Q: What does HSE06 hybrid DFT give for Hf2TiN in Cmmm?
A: The calculated E_gap is 0.0 eV.